Calculated properties

compound, symmetry, system, functional, calculated bandgap energy [eV]
CsC2N5, C2/c, -, HLE17, 4.63
MgRh2Zn2, P4/mbm, "(100) surface, 13.8 Å thick", HSE06, 0.00
AuCu3Al2, I41/amd, -, HSE12s, 0.00
ullmannite-type IrSbS, -, "(001) surface, 12.1 Å thick", HSE06, 1.02